Simulation summary

* gas-phase reaction WCl6 + H2 → WHCl5 + HCl: CCSD(T)//PBE0-D3(BJ) (remark: not checked against measurements) activation enthalpy at 298 K (one step, from separated reactants) 124.2 kJ/mol
* gas-phase reaction HfBr4 + H2O → HfBr3(OH) + HBr: ωB97M(2)//PBE0-D3(BJ) (remark: not checked against measurements; the barrier from the reactants' complex may be much higher) activation enthalpy at 298 K (one step, from separated reactants) 22.7 kJ/mol
* gas-phase reaction MoOF4 + cyclo[OSiH2OSiH2OSiH2] → MoO(OSiH2OSiH2OSiH2F)F3, second reactant: a molecular model of a siloxane ring of three Si; surface modeled: silica: PBE0-D3(BJ)//ωB97X-D3(BJ) (ωB97X-V for some structures) (remark: not checked against measurements) activation enthalpy at 298 K (from separated reactants, singlet path) 23.7 kJ/mol
* gas-phase reaction HCl + Si(OCH3)(OSiH3)3 → Si(OH)(OSiH3)3 + CH3Cl, second reactant: a molecular model of a methoxy group; surface modeled: silica: PW6B95-D3(BJ)//ωB97X-D3(BJ) (remark: not checked against measurements) activation enthalpy at 298 K (from separated reactants, singlet path) 218.1 kJ/mol
* gas-phase reaction Al(iPr-amd)I2 → Al(CH3)I2 + CH3CH(CH3)NCNCH(CH3)CH3, iPr-amd: N,N'-diisopropylacetamidinate: optB88-vdW//PBE0-D3(BJ) (remark: the same calculation in ωB97M-V missed its lab check on main-group barriers; the saddle lies below the separated products; a bond opens before this saddle, over an unknown barrier) activation enthalpy at 298 K (one step) 228.8 kJ/mol
* gas-phase silylation reaction Ga(CH3)3 + Si2H6 → Ga(SiH3)(CH3)2 + SiH3CH3: PW6B95-D3(BJ)//ωB97X-D3(BJ) (remark: not checked against measurements) activation enthalpy at 298 K (from separated reactants, singlet path) 125.8 kJ/mol
* gas-phase reaction Si(OMe)4 → SiH(OMe)3 + HCHO: ωB97M-V//PBE0-D3(BJ) (remark: not checked against measurements) activation enthalpy at 298 K (one step) 320.6 kJ/mol, Gibbs energy of activation at 298 K and 1 bar (one step) 324 kJ/mol, Gibbs energy of activation at 500 K and 1 bar (one step) 324 kJ/mol, Gibbs energy of activation at 700 K and 1 bar (one step) 324 kJ/mol
* the gas-phase reaction SiH2Cl2 + HF → SiHFCl2 + H2: CCSD(T)//PBE0-D3(BJ) (remark: not checked against measurements; the barrier from the reactants' complex may be much higher) activation enthalpy at 298 K (one step, from separated reactants) 135.7 kJ/mol
* the gas-phase ligand exchange SiCl(CH3)3 + Al(CH3)3 → Si(CH3)4 + Al(CH3)2Cl: PBE0-D3(BJ)//ωB97X-D3(BJ) (remark: not checked against measurements) activation enthalpy at 298 K (from separated reactants, singlet path) 84.2 kJ/mol
* gas-phase reaction WOF4 + N2H4 → WO(NH2NH)F3 + HF: PW6B95-D3(BJ)//ωB97X-D3(BJ) (remark: the same calculation in ωB97M-V missed its lab check on activation energies; the saddle lies below the separated products) activation enthalpy at 298 K (from separated reactants, singlet path) 1.2 kJ/mol
* gas-phase silylation reaction TiI4 + SiH4 → Ti(SiH3)I3 + HI: r2SCAN-D4//ωB97X-D3(BJ) (remark: not checked against measurements) activation enthalpy at 298 K (from separated reactants, singlet path) 193.0 kJ/mol
* gas-phase reaction HfCpCl3 + Si(OCH3)(OSiH3)3 → Hf(CH3O)Cl3 + Si(OSiH3)3(cyclo[CHCHCHCHCH]), second reactant: a molecular model of a methoxy group; surface modeled: silica: r2SCAN-D4//ωB97X-D3(BJ) (remark: not checked against measurements; another of the model's groups binds in the highest saddle, which may lie too low) activation enthalpy at 298 K (from separated reactants, singlet path) 149.1 kJ/mol
* gas-phase reaction WF6 + SiH(OSiH3)3 → W(Si(OSiH3)3)F5 + HF, second reactant: a molecular model of a hydride; surface modeled: silica: PBE0-D3(BJ)//ωB97X-D3(BJ) (remark: not checked against measurements) activation enthalpy at 298 K (from separated reactants, singlet path) 198.7 kJ/mol
* gas-phase reaction ZnMe(NHtBu) → ZnMe(NH2) + Me2C=CH2: r2SCAN-D4//PBE0-D3(BJ) (remark: not checked against measurements) activation enthalpy at 298 K (one step) 254.3 kJ/mol
* gas-phase reaction B(CH3)3 + HCOOH → B(CH3)2(OCHO) + CH4: CCSD(T)//ωB97X-D3(BJ) (remark: the same calculation in ωB97M-V missed its lab check on activation energies) activation enthalpy at 298 K (from separated reactants, singlet path) 35.6 kJ/mol
* the gas-phase protolysis RhCl(CO)2 + HCOOH → Rh(HCOO)(CO)2 + HCl: PW6B95-D3(BJ)//ωB97X-D3(BJ) (remark: the same calculation in ωB97M-V missed its lab check on activation energies) activation enthalpy at 298 K (from separated reactants, singlet path) -29.3 kJ/mol
* vapor-phase abstraction reaction of SiH3N(CH3)2 with hydrogen atoms producing SiH2N(CH3)2 and H2: PW6B95-D3(BJ)//ωB97X-D3(BJ) (remark: the same calculation in ωB97M-V missed its lab check on activation energies) activation enthalpy at 298 K (from separated reactants, doublet path) -0.7 kJ/mol
* gas-phase reaction TeH(NiPr2) → TeH(NHiPr) + propene: PBE0-D3(BJ) (remark: not checked against measurements) activation enthalpy at 298 K (one step) 252.4 kJ/mol, activation entropy at 298 K and 1 bar (one step) 3 J/(mol K)
* gas-phase reaction Ga(dmap) + H2O → Ga(OH) + Hdmap, dmap: 1-dimethylamino-2-propoxo: PBE0-D3(BJ) (remark: not checked against measurements; the saddle lies below the separated products; the reactants first form a complex; the barrier from the reactants' complex may be much higher) activation enthalpy at 298 K (one step, from separated reactants) -19.0 kJ/mol, activation entropy at 298 K and 1 bar (one step, from separated reactants) -161 J/(mol K)
* gas-phase reaction Se(OEt)2 + H2O → Se(OH)(OEt) + EtOH: CCSD(T)//PBE0-D3(BJ) (remark: not checked against measurements; the barrier from the reactants' complex may be much higher) activation enthalpy at 298 K (one step, from separated reactants) 126.2 kJ/mol
* gas-phase reaction VCl4 + HF → VFCl3 + HCl: CCSD(T)//PBE0-D3(BJ) (remark: not checked against measurements; the barrier from the reactants' complex may be much higher) activation enthalpy at 298 K (one step, from separated reactants) 49.8 kJ/mol
* gas-phase reaction InMe2(OMe) → InHMe2 + HCHO: CCSD(T)//PBE0-D3(BJ) (remark: not checked against measurements; the saddle lies below the separated products) activation enthalpy at 298 K (one step) 126.7 kJ/mol
* gas-phase reaction Al(EtCp)Cl2 → AlHCl2 + cyclo[C(CHCH3)CHCHCHCH]: r2SCAN-D4//PBE0-D3(BJ) (remark: the same calculation in ωB97M-V missed its lab check on main-group barriers; the saddle lies below the separated products; a bond opens before this saddle, over an unknown barrier) activation enthalpy at 298 K (one step) 169.2 kJ/mol
* homogeneous gas reaction MoO2F2 + SiH4 → MoH(O)(SiH3O)F2 (addition route): r2SCAN-D4//ωB97X-D3(BJ) (remark: not checked against measurements) activation enthalpy at 298 K (from separated reactants, singlet path) 63.8 kJ/mol
* the gas-phase reaction BiMe3 + HF → BiMe2F + CH4: r2SCAN-D4//PBE0-D3(BJ) (remark: not checked against measurements; the barrier from the reactants' complex may be much higher) activation enthalpy at 298 K (one step, from separated reactants) 75.3 kJ/mol
* gas-phase reaction Se(NEt2)2 + NH3 → Se(NH2)(NEt2) + HNEt2: ωB97M-V (remark: not checked against measurements; the barrier from the reactants' complex may be much higher) activation enthalpy at 298 K (one step, from separated reactants) 138.0 kJ/mol, Gibbs energy of activation at 298 K and 1 bar (one step, from separated reactants) 186 kJ/mol, Gibbs energy of activation at 500 K and 1 bar (one step, from separated reactants) 219 kJ/mol, Gibbs energy of activation at 700 K and 1 bar (one step, from separated reactants) 252 kJ/mol, activation entropy at 298 K and 1 bar (one step, from separated reactants) -160 J/(mol K)
* gas-phase reaction ZnCl(OEt) → ZnCl(OH) + C2H4: PBE0-D3(BJ) (remark: not checked against measurements) activation enthalpy at 298 K (one step) 243.2 kJ/mol, activation entropy at 298 K and 1 bar (one step) -3 J/(mol K)
* gas-phase reaction SiCl3N(CH3)2 → CH3NCH2 + SiHCl3: r2SCAN+rVV10//PBE0-D3(BJ) (remark: the same calculation in ωB97M-V missed its lab check on main-group barriers) activation enthalpy at 298 K (one step) 301.2 kJ/mol
* WOCl4 + Zn(C2H5)2 → WO(C2H5)Cl3 + Zn(C2H5)Cl (gas-phase ligand exchange): PW6B95-D3(BJ)//ωB97X-D3(BJ) (ωB97X-V for some structures) (remark: not checked against measurements) activation enthalpy at 298 K (from separated reactants, singlet path) -29.7 kJ/mol
* the gas-phase reaction Al(CH3CH(CH3)O)(C2H5)2 → AlH(CH3CH(CH3)O)(C2H5) + C2H4: ωB97M(2)//PBE0-D3(BJ) (remark: the same calculation in ωB97M-V missed its lab check on main-group barriers) activation enthalpy at 298 K (one step) 156.1 kJ/mol
* gas-phase reaction Zn(iPr)2 + HF → Zn(iPr)F + C3H8: CCSD(T)//PBE0-D3(BJ) (remark: not checked against measurements; the barrier from the reactants' complex may be much higher) activation enthalpy at 298 K (one step, from separated reactants) 35.4 kJ/mol
* gas-phase reaction WF6 + N2H4 → W(NH2NH)F5 + HF: r2SCAN-D4//ωB97X-D3(BJ) (remark: the same calculation in ωB97M-V missed its lab check on activation energies) activation enthalpy at 298 K (from separated reactants, singlet path) 58.7 kJ/mol